DFT results

| formula | case | theory | N-N distance in the transition state (breaking bond) [Å] | magnitude of the transition state's imaginary frequency (rigid slab) [cm-1] | net Bader charge on the adsorbate in the transition state [e] | zero-point correction to the forward barrier [eV] |
|---|---|---|---|---|---|---|
| reaction N2H4* → 2 NH2* on Rh(111) precovered with 1.3 hfac per nm² | 1.57 nm² cell, hfac: hexafluoroacetylacetonate | rev-vdW-DF2 | 2.34 | 126 | -0.09 | -0.17 |